First-principles data

## SrMnSi, (100)-cut slab, thickness ≈ 10 Å, indices referred to the ordered cell
HSE12 results
electronic density of states near the Fermi level (within about 0.2 eV): 0.246 states/eV per atom
spin polarization near E_F: 19.78 %
maximum atom-resolved spin moment: 3.705 Bohr magnetons

## Ba2LaTaO6 (space group R-3, #148), Y substitutional on Ba, 12.5% Y-doped
OFR2 results
calculated width of the largest electronic gap close to E_F: 3.753 eV
calculated E_LUMO − E_HOMO: 0.000 eV

## SrBiO3 (space group R3, #146)
PBEsol results
B_0: 93 GPa

## Au5Ag2 (space group C2/c, #15), (001) surface, 14.9 Å thin film
HISS results
work function: 4.62 eV

## CaTl2I4 (space group C2/m), (100) surface, 6.5 Å film
HSE06 results
remark: doubtful: it includes the strain energy of another functional's geometry
γ_surf: 0.05 J m-2

## YScTa2O8 (space group C2, #5), N substitutional on O (site 4 of 4), 1 out of 16
AM05 results
remark: doubtful: it includes the strain energy of another functional's geometry
energy of substitution: 5.15 eV

## Ag2V2TiS6 (space group C2/m, #12), (110) surface, 9.5 Å thin film
OFR2 results
electronic density of states near the Fermi level (within about 0.2 eV): 0.313 states/eV per atom

## Ti10VSb5 (space group C2, #5), neutral missing Ti atom (15-fold site), 32 atoms/cell
HSE06 results
electronic density of states near the Fermi level (within about 0.4 eV): 0.660 states/eV per atom

## terbium diboride (TbB2) (space group P6/mmm, #191), (10-11) surface, 9.0 Å thin film
PBEsol results
mean nearest-neighbour distance: 2.041 angstrom
geometric slab thickness excluding atomic radii: 6.962 angstrom
minimum interatomic distance: 1.756 angstrom

## Zr2RhAu6 (space group C2/m, #12), (001) surface, 12.5 Å thin film
PBEsol results
electronic density of states near the Fermi level (within about 0.2 eV): 0.565 states/eV per atom

## ordered Ba0.5Sr0.5CaSn (space group Pmn2_1, #31)
AM05 results
remark: doubtful: it includes the strain energy of another functional's geometry
excess enthalpy over a mechanical mixture of Pnma BaCaSn and Pnma SrCaSn: 2.592 meV per atom

## CsNiI3 (space group P6_3/mmc, #194), (10-10) surface, 20.5 Å thin film
PBEsol results
remark: not the ground state
γ_surf: 0.09 J m-2